YPdAuZn5 (space group C2/m); PBEsol; E_f -0.39 eV atom⁻¹
AuZn2Zr (space group Fm-3m); PET-OMAD-S (machine-learned potential); E_f -0.37 eV atom⁻¹
Ga2S2Te (space group R-3m), freestanding sheet, 2 layers; rVV10; N(E) within ~0.2 eV of EF 0.285 states/eV per atom
Hf2Pt9Sc (space group P4/mmm), substitutional Zr impurity at the Hf site (Zr_Hf), 1 in 8; PBEsol; energy of substitution 0.14 eV
HgSSe3Zn3 (space group Cm), (010) surface, 4.0 Å film; EV93; ionization energy 5.41 eV
V2Ru3 (space group I4/mmm), Zr substituting for V, 1 in 10; LDA (remark: doubtful: it includes the strain energy of another functional's geometry); energy of substitution 0.15 eV
AgAlScZn (space group F-43m); SevenNet-0 (machine-learned potential); lowest optical-branch frequency at the BZ center (negative for an imaginary mode) 100.7 1/cm
Al6Ba5 (space group P-6m2), substitutional Rb impurity at the Ba site (Rb_Ba) (5-fold site), 1 in 15; r2SCAN; a 6.136 Å; c lattice constant 11.22 Å; mean dopant–neighbour distance over the 5 closest atoms 3.879 Å; change in cell volume per atom 1.595 %
LaNiRhSn2 (space group P4/nmm), (100) surface, 4.4 Å film; PET-OMat-S (machine-learned potential); surface formation energy 0.89 J m-2
Ge4La3Pd4 (space group C2/m), substitutional As impurity at the Ge site (As_Ge) (5-fold site), 1 in 12; r2SCAN-L (remark: doubtful: it includes the strain energy of another functional's geometry); energy of substitution -0.41 eV
Mg3Cd5S8 (space group R3m), neutral Mg vacancy (site 2 of 3), 48-atom cell, from the pure elements; r2SCAN+rVV10 (remark: doubtful: it includes the strain energy of another functional's geometry); E_f 6.52 eV
AgInMnTe3 (space group P1), neutral vacancy on the Ag sublattice (V_Ag), 36-atom cell; r2SCAN (remark: doubtful); net magnetic moment of the simulation cell (spin only) 0.056 μ_B; largest local magnetic moment (spin contribution) 4.486 μ_B
CoHf6Pd2 (space group Amm2), (010) surface, 6.9 Å film; r2SCAN+rVV10; work function 4.13 eV
Al4AsIn3P6 (space group Cm), substitutional Pb impurity at the Al site (Pb_Al) (site 3 of 4), 1 in 12; PBEsol; energy of substitution 2.08 eV
Ge2Pd3RuSi2 (space group Pm); PBEsol; E_f -0.54 eV atom⁻¹
Ge8Mo3V (space group Immm); PET-OMAD-S (machine-learned potential); volume 14.7 Å³ per atom
MoRu3V2 (space group P4/mmm); PBEsol; volume 13.6 Å³ per atom
Rh2Ga2Ge (space group P-3m1), neutral H interstitial, 30-atom cell, from the pure elements; PET-MAD-S 1.6 (machine-learned potential); E_f 0.49 eV
BiSc5Se4 (space group Immm); r2SCAN; N(E) within ~0.2 eV of EF 0.562 states/eV per atom
Br3CsPd (space group C2/c), (110) surface, 6.3 Å film; r2SCAN; avg. NN distance rNN 2.692 Å; slab thickness between the outermost nuclei 4.496 Å; minimum distance between any two atoms 2.454 Å
AuBaO2 (space group C2/m); PBEsol; volume 22.6 Å³ per atom
sodium bifluoride (NaHF2) (space group Pnnm); GW (G0W0@r2SCAN); calculated minimum direct band gap 11.82 eV
GeO8SiSnZr (space group I-4m2); rigid-ion Morse (force field); bulk modulus K 224 GPa
AlTa6W5 (space group Immm), (001) surface, 20.5 Å film; r2SCAN+rVV10; calculated VBM–CBM gap 0.00 eV